[DFT (r2SCAN)] sodium lanthanum iron chloride Na2La2Fe2Cl3 in No. 164: net magnetization = 0.0 μB/atom
[r2SCAN+rVV10] BaPbBr4 in P21/m: net magnetization = 0.0 μB/atom